Simulation summary

compound & space group & case & method & remark & result \\
\hline
WFe3Si2 & P4/mmm & +1.5% uniaxial strain along [100], other dimensions held & revTPSS & - & N(E) within ~0.2 eV of E$_{F}$ 0.468 states/eV per atom \\
InYSi$_{2}$O$_{7}$ & No. 5 & - & HSE06+BSE & - & lowest direct exciton binding energy 0.550 eV; optical gap (lowest bright exciton) 4.974 eV; RI at 589 nm (incl. excitons) 1.829 \\
Al$_{3}$GaP$_{2}$As$_{2}$ & No. 160 & fixed GaAl$_{3}$P$_{2}$Sb$_{2}$ cell & PBEsol & without LO-TO splitting & maximum zone-center phonon frequency (no LO-TO splitting) 382 cm-1 \\
SnSi$_{2}$Ge$_{3}$N$_{8}$ & No. 6 & - & HSE06 & - & conduction-band effective mass 0.33 m_0 \\
Ni$_{2}$RuFeY$_{4}$ & No. 139 & (110) plane strained biaxially by -1.5% & PBEsol & - & N(E) within ~0.2 eV of E$_{F}$ 0.471 states/eV per atom; strain energy E$_{s}$ 5.342 meV atom⁻¹; direction-averaged in-plane stress σ$_{ip}$ (positive for tension) -3.192 GPa \\
InAgSiTe$_{4}$ & No. 82 & - & mBEEF & - & orientationally averaged effective hole mass (harmonic average) 0.394 m_0 \\
SnGdS & No. 129 & - & r2SCAN & - & computed VBM–CBM gap 0.00 eV \\
GePtO$_{4}$ & No. 109 & - & PBEsol & - & computed VBM–CBM gap 0.83 eV \\